PdPtSi(100) in I-4m2, 10.1 Å slab by GGA-PBEsol → average nearest-neighbour interatomic distance 2.414 Å, slab thickness d between the centres of the outermost atoms 8.080 Å, minimum nearest-neighbour distance 2.385 Å
PbS, (001) film, about 12 Å thick, with Hg for the outermost Pb by rVV10 → average nearest-neighbour interatomic distance 2.852 Å, geometric thickness (center to center of the outermost atoms) 8.990 Å, minimum distance d_min from a substitution site to any atom in the rest of the slab 2.833 Å
BiSb, (11-20) film, about 9 Å thick, with As for the outermost Sb by GGA-PBE → average nearest-neighbour interatomic distance 2.839 Å, geometric thickness (center to center of the outermost atoms) 6.498 Å, minimum distance d_min from a substitution site to any atom in the rest of the slab 2.743 Å
delta-WN(11-20) in P-6m2, 5.7 Å slab by GGA-PBE → average nearest-neighbour interatomic distance 2.110 Å, slab thickness d between the centres of the outermost atoms 4.142 Å, minimum nearest-neighbour distance 2.090 Å
Al2O3, thin film exposing the (0001) face, ~13 Å thick, outermost Al replaced by In by GGA-PBEsol → average nearest-neighbour interatomic distance 1.845 Å, geometric thickness (center to center of the outermost atoms) 11.81 Å, minimum distance d_min from a substitution site to any atom in the rest of the slab 1.952 Å
ordered Sc0.6Al0.4N(100) in C2/m, 13.2 Å slab by GGA-PBEsol → average nearest-neighbour interatomic distance 2.028 Å, slab thickness d between the centres of the outermost atoms 12.03 Å, minimum nearest-neighbour distance 1.856 Å
ordered In0.4Ga0.6P(010) in Cm, 6.0 Å slab by GGA-PBE → average nearest-neighbour interatomic distance 2.405 Å, slab thickness d between the centres of the outermost atoms 4.620 Å, minimum nearest-neighbour distance 2.341 Å
ordered Sn0.5Ge0.5Se in P2_1/m, free-standing 2D crystal, 1L by rev-vdW-DF2 → average nearest-neighbour interatomic distance 2.633 Å, geometric thickness (center to center of the outermost atoms) 8.428 Å, length of lattice vector a 4.056 Å, b 4.443 Å
NiTiGeSi(100) in Pmn2_1, 7.6 Å slab by GGA-PBEsol → average nearest-neighbour interatomic distance 2.419 Å, slab thickness d between the centres of the outermost atoms 6.187 Å, minimum nearest-neighbour distance 2.321 Å
Sn6Ge3PbSi2(100) in C2, 13.3 Å slab by GGA-PBE → average nearest-neighbour interatomic distance 2.683 Å, slab thickness d between the centres of the outermost atoms 11.94 Å, minimum nearest-neighbour distance 2.631 Å
VTi3CN(100) in Imm2, 6.1 Å slab by GGA-PBE → average nearest-neighbour interatomic distance 2.008 Å, slab thickness d between the centres of the outermost atoms 4.332 Å, minimum nearest-neighbour distance 1.884 Å
ordered TaAs0.5P0.5(11-20) in P-6m2, 10.0 Å slab by GGA-PBEsol → average nearest-neighbour interatomic distance 2.503 Å, slab thickness d between the centres of the outermost atoms 8.815 Å, minimum nearest-neighbour distance 2.439 Å
ordered Zr0.5Ti0.5Si(010) in P2_1/m, 5.5 Å slab by GGA-PBEsol → average nearest-neighbour interatomic distance 2.486 Å, slab thickness d between the centres of the outermost atoms 3.891 Å, minimum nearest-neighbour distance 2.369 Å
TiCu, (001) film, about 12 Å thick, with Ni for the outermost Ti by GGA-PBE → average nearest-neighbour interatomic distance 2.476 Å, geometric thickness (center to center of the outermost atoms) 9.437 Å, minimum distance d_min from a substitution site to any atom in the rest of the slab 2.397 Å
TiNbSi2 in Immm, (010) surface, 4.5 Å film by GGA-PBEsol → average nearest-neighbour interatomic distance 2.573 Å, slab thickness d between the centres of the outermost atoms 2.106 Å, minimum nearest-neighbour distance 2.566 Å
InAlN2 in I-42d, (110) surface, 8.2 Å film by DFT-LDA → average nearest-neighbour interatomic distance 1.900 Å, slab thickness d between the centres of the outermost atoms 6.912 Å, minimum nearest-neighbour distance 1.786 Å
rock-salt TiN in Fm-3m, (001) surface, 10.6 Å film by GGA-PBE → average nearest-neighbour interatomic distance 2.079 Å, slab thickness d between the centres of the outermost atoms 8.620 Å, minimum nearest-neighbour distance 2.009 Å
Mg3P2(11-20) in P-3m1, 8.3 Å slab by GGA-PBEsol → average nearest-neighbour interatomic distance 2.544 Å, slab thickness d between the centres of the outermost atoms 6.382 Å, minimum nearest-neighbour distance 2.502 Å
WTe2 in Pmn21, sheet, 2 layers by PBE+D3(BJ) → average nearest-neighbour interatomic distance 2.747 Å, geometric thickness (center to center of the outermost atoms) 11.07 Å, average spacing between adjacent layers 6.882 Å
CuNiHf2(010) in Amm2, 8.1 Å slab by GGA-PBEsol → average nearest-neighbour interatomic distance 2.558 Å, slab thickness d between the centres of the outermost atoms 6.749 Å, minimum nearest-neighbour distance 2.498 Å
PtSb2(10-10) in P-3m1, 13.8 Å slab by GGA-PBE → average nearest-neighbour interatomic distance 2.667 Å, slab thickness d between the centres of the outermost atoms 12.31 Å, minimum nearest-neighbour distance 2.643 Å
ordered Mg0.2Hg0.8Te(100) in I-4m2, 4.6 Å slab by GGA-PBEsol → average nearest-neighbour interatomic distance 2.746 Å, slab thickness d between the centres of the outermost atoms 3.300 Å, minimum nearest-neighbour distance 2.734 Å
Hf4CN(100) in Cmmm, 7.6 Å slab by GGA-PBE → average nearest-neighbour interatomic distance 2.233 Å, slab thickness d between the centres of the outermost atoms 6.522 Å, minimum nearest-neighbour distance 2.194 Å
ordered Ta0.5Nb0.5Al3(010) in C2/m, 5.8 Å slab by GGA-PBE → average nearest-neighbour interatomic distance 2.714 Å, slab thickness d between the centres of the outermost atoms 3.904 Å, minimum nearest-neighbour distance 2.683 Å
MnS in Fm-3m, (001) surface, 7.4 Å film by GGA-PBEsol (remark: not the ground state) → average nearest-neighbour interatomic distance 2.473 Å, slab thickness d between the centres of the outermost atoms 5.343 Å, minimum nearest-neighbour distance 2.466 Å
wurtzite GaAs(11-20), 10.0 Å slab by GGA-PBEsol → average nearest-neighbour interatomic distance 2.429 Å, slab thickness d between the centres of the outermost atoms 8.382 Å, minimum nearest-neighbour distance 2.399 Å
ordered Ge0.5SiSn0.5C(100) in Imm2, 7.8 Å slab by GGA-PBEsol → average nearest-neighbour interatomic distance 2.009 Å, slab thickness d between the centres of the outermost atoms 6.656 Å, minimum nearest-neighbour distance 1.773 Å
LaSi2TaO8(100) in I-4m2, 3.4 Å slab by GGA-PBEsol → average nearest-neighbour interatomic distance 1.735 Å, slab thickness d between the centres of the outermost atoms 2.607 Å, minimum nearest-neighbour distance 1.617 Å
AlRhCo(11-20) in P3m1, 5.4 Å slab by GGA-PBEsol → average nearest-neighbour interatomic distance 2.422 Å, slab thickness d between the centres of the outermost atoms 4.290 Å, minimum nearest-neighbour distance 2.369 Å
TiVO4(100) in Cmmm, 9.8 Å slab by GGA-PBE → average nearest-neighbour interatomic distance 1.869 Å, slab thickness d between the centres of the outermost atoms 8.983 Å, minimum nearest-neighbour distance 1.783 Å
FeSe in P4/nmm, free-standing 2D crystal, 2 monolayers by rev-vdW-DF2 (remark: doubtful) → average nearest-neighbour interatomic distance 2.300 Å, geometric thickness (center to center of the outermost atoms) 8.314 Å, average spacing between adjacent layers 5.499 Å
Ni3Pt2Co, thin film exposing the (100) face, ≈13-Å-thick layer with the outermost Pt substituted by Pd, indices in the ordered crystal's lattice basis by GGA-PBE → average nearest-neighbour interatomic distance 2.519 Å, geometric thickness (center to center of the outermost atoms) 10.66 Å, minimum distance d_min from a substitution site to any atom in the rest of the slab 2.596 Å